DFT results

HSE06 gives vanadium (V, which isn't a vacancy) on Si's site in 4H-SiC (P63mc) (4H polytype, charge -1, spin 1, on the quasi-cubic site of Si, about C3v symmetry, nucleus: Si with 4 C at 1.88 to 1.90 Å, 4.39 Å from the atom with the most spin, mean of 3 alike) (remark: the isotropic part lacks core polarization) a smallest-magnitude principal value of the ²⁹Si hyperfine tensor of -0.55 MHz, a median-magnitude eigenvalue of A(²⁹Si) of -0.56 MHz and a silicon-29 hyperfine interaction along the principal axis of strongest coupling of -1.08 MHz.

HSE06 predicts that interstitial Ti in diamond cubic Si (Fd-3m) (charge 0, spin 1, about C3v symmetry, nucleus: Si with 4 Si at 2.33 to 2.44 Å and 1 Ti at 2.43 Å, 2.43 Å from the atom with the most spin) (remark: the ground state is unsure; the isotropic part lacks core polarization) has a smallest-magnitude principal value of the ²⁹Si hyperfine tensor of 38.2 MHz, a median-magnitude eigenvalue of A(²⁹Si) of 40.8 MHz and a silicon-29 hyperfine interaction along the principal axis of strongest coupling of 40.8 MHz.